## Sr2ZrSnO6 (P4/m), -1% biaxial strain in the (001) plane
rigid-ion Morse (force field) results
mean atomic volume: 13.6 Å³ per atom